First-principles data

A neutral S vacancy (next to 6 Ba) in Ba3SnS4 (Pmm2) (32-atom cell, from the pure elements) was studied in r²SCAN, where its formation energy E_f equals 4.7 eV.